DFT results

[transition-state theory on optB88-vdW//r2SCAN+rVV10] Ru (0001), bare, reaction Hf(MeCp)2Me(OMe) → Hf(MeCp)2(OMe)* + Me* (Hf(MeCp)2Me(OMe) = methoxo(methyl)bis(methylcyclopentadienyl)hafnium) at a full inhibitor layer of 3-hexyne (bound by hexyne → C6H9* + ½ H2; 3.2 per nm²), less one molecule per cell,, 1.57 nm² cell, gas at 10 Pa (remark: not checked against measurements; a product has no bond to the surface, and might desorb; an unconfirmed saddle; the product can fall back, so it assumes a further step that takes 1 s; with estimated vibrations): log10 of the net rate per site in s⁻¹ at 150 °C, ignoring competing reactions = -17.7, log10 of the net rate per site in s⁻¹ at 250 °C, ignoring competing reactions = -17.7, log10 of the net rate per site in s⁻¹ at 350 °C, ignoring competing reactions = -17.7
[transition-state theory on ωB97M-V//r2SCAN+rVV10] amorphous Al₂O₃ surface bearing 7.2 OH groups per nm², reaction Ru(tmm)(CO)3 → Ru(tmm)(CO)2* + CO (Ru(tmm)(CO)3 = tricarbonyl(trimethylenemethane)ruthenium) at a full inhibitor layer of butylphosphonic acid (bound by BuPO3H2 + OH* → PC4H10O3* + H2O; 5.4 per nm²), less one molecule per cell,, 1.11 nm² cell, gas at 10 Pa (remark: not checked against measurements; a structure isn't fully relaxed; from a constrained structure, not a true saddle; one patch of a glass that a learned potential made; other bonds change too; the final products' energy is unknown; the reference layer relaxed to a lower form; the slab has a lower form; with estimated vibrations): log10 of the net rate per site in s⁻¹ at 150 °C, ignoring competing reactions = -68.4, log10 of the net rate per site in s⁻¹ at 250 °C, ignoring competing reactions = -55.4, log10 of the net rate per site in s⁻¹ at 350 °C, ignoring competing reactions = -46.5
[transition-state theory on optB88-vdW//r2SCAN+rVV10] W (110), bare, reaction Hf(NMe2)4 → C8H23HfN4* + H* (by C-H scission; Hf(NMe2)4 = tetrakis(dimethylamido)hafnium) at a full inhibitor layer of bis(dimethylamino)dimethylsilane (bound by SiMe2(NMe2)2 → SiC4H12N* + C2H6N*; 1.3 per nm²), 1.48 nm² cell, gas at 10 Pa (remark: not checked against measurements; an unconfirmed saddle; assumes that the H is carried off; the inhibitors move aside, over an unknown barrier; with estimated vibrations): log10 of the net rate per site in s⁻¹ at 150 °C, ignoring competing reactions = -15.4, log10 of the net rate per site in s⁻¹ at 250 °C, ignoring competing reactions = -13.7, log10 of the net rate per site in s⁻¹ at 350 °C, ignoring competing reactions = -12.6
[transition-state theory on HSE06-D3(BJ)//r2SCAN+rVV10] β-Si₃N₄(0001) surface with OH and NH densities of 6.0 and 6.0 nm⁻², respectively, reaction O-H* + Hf(OtBu)4 → O-Hf(OtBu)3* + tBuOH (Hf(OtBu)4 = tetrakis(tert-butoxo)hafnium), 1.50 nm² cell, gas at 10 Pa (remark: r2SCAN+rVV10 missed its lab check on sticking probabilities; the slab has a lower form): log10 of the net rate per site in s⁻¹ at 150 °C, ignoring competing reactions = 1.0, log10 of the net rate per site in s⁻¹ at 250 °C, ignoring competing reactions = -0.5, log10 of the net rate per site in s⁻¹ at 350 °C, ignoring competing reactions = -1.5, log10 of the net rate per site in s⁻¹ at 450 °C, ignoring competing reactions = -2.2
[transition-state theory on optB88-vdW//r2SCAN+rVV10] TiN(111), with a full layer of O in the places of the next N, and H on one O in three, reaction O-H* + Ru(EtCp)(NC4H4) → O-Ru(EtCp)* + pyrrole (Ru(EtCp)(NC4H4) = (ethylcyclopentadienyl)(pyrrolyl)ruthenium), 0.93 nm² cell, gas at 10 Pa (remark: r2SCAN+rVV10 missed its lab check on sticking probabilities; a higher saddle may lie on the way; an unconfirmed saddle): log10 of the net rate per site in s⁻¹ at 150 °C, ignoring competing reactions = -3.9, log10 of the net rate per site in s⁻¹ at 250 °C, ignoring competing reactions = -1.6, log10 of the net rate per site in s⁻¹ at 350 °C, ignoring competing reactions = -1.5, log10 of the net rate per site in s⁻¹ at 450 °C, ignoring competing reactions = -1.4
[transition-state theory on rev-vdW-DF2//r2SCAN+rVV10] amorphous SiO₂ surface bearing 4.1 OH groups per nm², reaction [C2H3O2]* + CoCp2 → C5H5* + [C2H3O2]Co(C5H5) (CoCp2 = bis(cyclopentadienyl)cobalt) at a full inhibitor layer of acetic acid (bound by AcOH + OH* → C2H3O2* + H2O; 3.4 per nm²), less one molecule per cell,, 1.45 nm² cell, gas at 10 Pa (remark: not checked against measurements; a higher saddle may lie on the way; from a constrained structure, not a true saddle; one patch of a glass that a learned potential made; the slab has a lower form; with estimated vibrations): log10 of the net rate per site in s⁻¹ at 150 °C, ignoring competing reactions = -19.7, log10 of the net rate per site in s⁻¹ at 250 °C, ignoring competing reactions = -16.1, log10 of the net rate per site in s⁻¹ at 350 °C, ignoring competing reactions = -13.7
[transition-state theory on optB88-vdW//r2SCAN+rVV10] amorphous HfO₂ surface bearing 6.7 OH groups per nm², reaction Hf(NEtMe)4 → HfC12H32N4(H)* (in which the surface's O-H bond parts, with what it took from the surface in brackets; Hf(NEtMe)4 = tetrakis(ethylmethylamido)hafnium) at a full inhibitor layer of butylphosphonic acid (bound by BuPO3H2 + OH* → PC4H10O3* + H2O; 3.3 per nm²), less one molecule per cell,, 1.19 nm² cell, gas at 10 Pa (remark: not checked against measurements; from a constrained structure, not a true saddle; one patch of a glass that a learned potential made; the product can fall back, so it assumes a further step that takes 1 s; with estimated vibrations): log10 of the net rate per site in s⁻¹ at 150 °C, ignoring competing reactions = 3.1, log10 of the net rate per site in s⁻¹ at 250 °C, ignoring competing reactions = 1.5, log10 of the net rate per site in s⁻¹ at 350 °C, ignoring competing reactions = -1.7
[transition-state theory on r2SCAN+rVV10] Cu (111), bare, reaction Si(nBu)(OH)3 → C4H11O3Si* + H* (by O-H scission; Si(nBu)(OH)3 = butyltrihydroxysilane), 0.88 nm² cell, gas at 10 Pa (remark: this method missed its lab check on sticking probabilities; assumes that the H is carried off; crowded by its periodic images): log10 of the net rate per site in s⁻¹ at 150 °C, ignoring competing reactions = 2.5, log10 of the net rate per site in s⁻¹ at 250 °C, ignoring competing reactions = 1.7, log10 of the net rate per site in s⁻¹ at 350 °C, ignoring competing reactions = 1.2, log10 of the net rate per site in s⁻¹ at 450 °C, ignoring competing reactions = 0.8
[transition-state theory on optB88-vdW//r2SCAN+rVV10] amorphous Ta₂O₅ surface bearing 4.7 OH groups per nm², reaction O-H* + Ru(EtCp)(NC4H4) → O-Ru(NC4H4)* + EtCpH (Ru(EtCp)(NC4H4) = (ethylcyclopentadienyl)(pyrrolyl)ruthenium), 1.27 nm² cell, gas at 10 Pa (remark: r2SCAN+rVV10 missed its lab check on sticking probabilities; one patch of a glass that a learned potential made; the product can fall back, so it assumes a further step that takes 1 s; the slab has a lower form; with estimated vibrations): log10 of the net rate per site in s⁻¹ at 150 °C, ignoring competing reactions = -17.4, log10 of the net rate per site in s⁻¹ at 250 °C, ignoring competing reactions = -11.4, log10 of the net rate per site in s⁻¹ at 350 °C, ignoring competing reactions = -6.9, log10 of the net rate per site in s⁻¹ at 450 °C, ignoring competing reactions = -4.3
[transition-state theory on r2SCAN+rVV10] Cu₂O(100) with 5.6 bridging OH/nm² (model of native copper oxide), reaction O-[C6H11]* + Hf(NMe2)4 → O-Hf(NMe2)3* + [C6H11]NMe2 (Hf(NMe2)4 = tetrakis(dimethylamido)hafnium) at a full inhibitor layer of 3-hexyne (bound by hexyne + H* → C6H11*; 2.8 per nm²), 1.43 nm² cell, gas at 10 Pa (remark: not checked against measurements; a higher saddle may lie on the way; from a constrained structure, not a true saddle; with estimated vibrations): log10 of the net rate per site in s⁻¹ at 150 °C, ignoring competing reactions = -33.2, log10 of the net rate per site in s⁻¹ at 250 °C, ignoring competing reactions = -27.9, log10 of the net rate per site in s⁻¹ at 350 °C, ignoring competing reactions = -24.3
[transition-state theory on r2SCAN+rVV10] Mo (110), bare, reaction HfCp2Cl2 → Hf(C5H5)2Cl* + Cl* (HfCp2Cl2 = dichlorobis(cyclopentadienyl)hafnium), 1.12 nm² cell, gas at 10 Pa (remark: this method missed its lab check on sticking probabilities; an upper limit; no saddle was found; with estimated vibrations): log10 of the net rate per site in s⁻¹ at 150 °C, ignoring competing reactions = 4.1, log10 of the net rate per site in s⁻¹ at 250 °C, ignoring competing reactions = 4.1, log10 of the net rate per site in s⁻¹ at 350 °C, ignoring competing reactions = 4.0, log10 of the net rate per site in s⁻¹ at 450 °C, ignoring competing reactions = 3.7
[transition-state theory on rev-vdW-DF2//r2SCAN+rVV10] hydroxylated m-ZrO₂(1̄11) with 4.5 × 10¹⁴ bridging OH/cm², reaction O-H* + Ru(EtCp)2 → O-Ru(EtCp)* + EtCpH (Ru(EtCp)2 = bis(ethylcyclopentadienyl)ruthenium) at a full inhibitor layer of butylphosphonic acid (bound by BuPO3H2 + OH* → PC4H10O3* + H2O; 4.5 per nm²), less one molecule per cell,, 1.33 nm² cell, gas at 10 Pa (remark: not checked against measurements; from a constrained structure, not a true saddle; the final products' energy is unknown; the reference layer relaxed to a lower form; with estimated vibrations): log10 of the net rate per site in s⁻¹ at 150 °C, ignoring competing reactions = -57.5, log10 of the net rate per site in s⁻¹ at 250 °C, ignoring competing reactions = -46.9, log10 of the net rate per site in s⁻¹ at 350 °C, ignoring competing reactions = -39.7
[transition-state theory on HSE06-D3(BJ)//r2SCAN+rVV10] amorphous TiO₂ surface bearing 4.1 OH groups per nm², reaction [C6H6N]* + TiCl4 → Cl* + [C6H6N]TiCl3 at a full inhibitor layer of aniline (bound by aniline + OH* → C6H6N* + H2O; 2.7 per nm²), 1.46 nm² cell, gas at 10 Pa (remark: not checked against measurements; a lower path may exist; from a constrained structure, not a true saddle; in the adsorbed product the ligand only bridges to the surface; one patch of a glass that a learned potential made; the products lie above the transition state; the top may be a constrained point on the way into the layer; with estimated vibrations): log10 of the net rate per site in s⁻¹ at 150 °C, ignoring competing reactions = -10.5, log10 of the net rate per site in s⁻¹ at 250 °C, ignoring competing reactions = -5.1, log10 of the net rate per site in s⁻¹ at 350 °C, ignoring competing reactions = -1.4
[transition-state theory on rev-vdW-DF2//r2SCAN+rVV10] bare C54-TiSi₂(001) slab, reaction MoO2Cl2 → MoO2Cl* + Cl* at a full inhibitor layer of acetylacetone (enol) (bound by Hacac → C5H7O2* + H*; 2.6 per nm²), 1.57 nm² cell, gas at 10 Pa (remark: not checked against measurements; from a constrained structure, not a true saddle; other bonds change too; the adsorbed precursor is ionized, so this holds only at about one per cell; the inhibitors move aside, over an unknown barrier; the product can fall back, so it assumes a further step that takes 1 s; the slab has a lower form; the top may be a constrained point on the way into the layer; with estimated vibrations): log10 of the net rate per site in s⁻¹ at 250 °C, ignoring competing reactions = 0.5, log10 of the net rate per site in s⁻¹ at 400 °C, ignoring competing reactions = -2.8, log10 of the net rate per site in s⁻¹ at 550 °C, ignoring competing reactions = -4.8